Calculated properties

[PET-OMAD-S (machine-learned potential)] BaHf2W2S6 (space group P4/mmm): G_VRH = 47.93 GPa, Young's modulus E in the Hill approximation = 124.0 GPa, stiffness matrix element C11 = 273.7 GPa, stiffness matrix element C12 = 34.35 GPa, stiffness matrix element C13 = 51.83 GPa, stiffness matrix element C33 = 125.9 GPa
[PW91] cubic PbZrO3 (space group Pm-3m): G_VRH = 77.86 GPa, Young's modulus E in the Hill approximation = 200.6 GPa, stiffness matrix element C11 = 291.9 GPa, stiffness matrix element C12 = 90.34 GPa, stiffness matrix element C44 = 65.46 GPa; vs expt.: C11 212 GPa (cubic perovskite, single crystal, paraelectric phase, 151 K above Tc, slightly clamped, Brillouin light scattering), C44 71.3 GPa (cubic perovskite, single crystal, paraelectric phase, about 151 K above the antiferroelectric transition, Brillouin light scattering)
[GFN1-xTB (tight binding)] Ga5P2As2Sb (space group R3m): G_VRH = 24.97 GPa, Young's modulus E in the Hill approximation = 65.86 GPa, Poisson's ratio ν_H in the Hill approximation = 0.319, H_V (empirical estimate) = 3.770 GPa, polycrystalline longitudinal sound velocity = 4.489 km s⁻¹, transverse acoustic velocity v_T in polycrystalline form = 2.314 km s⁻¹
[MACE-MPA-0 (machine-learned potential)] W3Pt2Si4 (space group C2/m): G_VRH = 80.06 GPa, Young's modulus E in the Hill approximation = 217.3 GPa, Poisson's ratio ν_H in the Hill approximation = 0.357, polycrystalline longitudinal sound velocity = 5.166 km s⁻¹, transverse acoustic velocity v_T in polycrystalline form = 2.435 km s⁻¹, elastic Debye temperature θ_D = 335.3 K
[PET-OMat-S (machine-learned potential)] YAlN2 (space group P3m1): G_VRH = 44.30 GPa, Young's modulus E in the Hill approximation = 119.4 GPa, stiffness matrix element C11 = 197.3 GPa, stiffness matrix element C12 = 82.36 GPa, stiffness matrix element C13 = 103.8 GPa, stiffness matrix element C33 = 205.2 GPa
[PET-MAD-S 1.6 (machine-learned potential)] MgCd4ZnS6 (space group P3m1): G_VRH = 17.82 GPa, Young's modulus E in the Hill approximation = 48.75 GPa, stiffness matrix element C11 = 84.17 GPa, stiffness matrix element C12 = 50.65 GPa, stiffness matrix element C13 = 45.41 GPa, stiffness matrix element C33 = 101.8 GPa
[SevenNet-0 (machine-learned potential)] NiTi2S2Se2 (space group C2/m): G_VRH = 36.66 GPa, Young's modulus E in the Hill approximation = 96.63 GPa
[CHGNet 0.3.0 (machine-learned potential)] CrNbSe2O10 (space group P4): G_VRH = 27.74 GPa, Young's modulus E in the Hill approximation = 65.00 GPa, stiffness matrix element C11 = 100.5 GPa, stiffness matrix element C12 = 5.82 GPa, stiffness matrix element C13 = 11.21 GPa, stiffness matrix element C33 = 51.18 GPa
[PBEsol] CdZnSSe (space group Pmm2): G_VRH = 22.34 GPa, Young's modulus E in the Hill approximation = 59.97 GPa, Poisson's ratio ν_H in the Hill approximation = 0.342, polycrystalline longitudinal sound velocity = 4.262 km s⁻¹, transverse acoustic velocity v_T in polycrystalline form = 2.088 km s⁻¹
[PBE+D3(BJ)] InS (indium monosulfide) (space group P-6m2): G_VRH = 16.55 GPa, Young's modulus E in the Hill approximation = 41.84 GPa, stiffness matrix element C11 = 74.16 GPa, stiffness matrix element C12 = 26.42 GPa, stiffness matrix element C13 = 13.60 GPa
[PET-MAD-S 1.6 (machine-learned potential)] InB3P4 (space group P-43m): G_VRH = 76.32 GPa, Young's modulus E in the Hill approximation = 191.5 GPa, stiffness matrix element C11 = 208.8 GPa, stiffness matrix element C12 = 90.71 GPa, stiffness matrix element C44 = 90.63 GPa, Poisson's ratio ν_H in the Hill approximation = 0.255
[SevenNet-l3i5 (machine-learned potential)] BaSr2Ru3O9 (space group Cmmm): G_VRH = 61.64 GPa, Young's modulus E in the Hill approximation = 164.4 GPa, Poisson's ratio ν_H in the Hill approximation = 0.333, polycrystalline longitudinal sound velocity = 6.153 km s⁻¹, transverse acoustic velocity v_T in polycrystalline form = 3.076 km s⁻¹, elastic Debye temperature θ_D = 437.9 K